Calculated properties

InAl$_7$N$_8$ [Cm, No. 8], palladium interstitial, atomically ordered alloy | r2SCAN | palladium Bader net charge at a total defect charge of +4 0.71 e | palladium Bader net charge at a total defect charge of +3 0.51 e | palladium Bader net charge at a total defect charge of +2 0.25 e | palladium Bader net charge at a total defect charge of +1 -0.10 e | palladium Bader net charge at a total defect charge of 0 -0.57 e
tetragonal lead(II) titanate, palladium interstitial | r2SCAN | palladium Bader net charge at a total defect charge of +2 0.76 e | palladium Bader net charge at a total defect charge of +1 0.47 e | palladium Bader net charge at a total defect charge of 0 0.13 e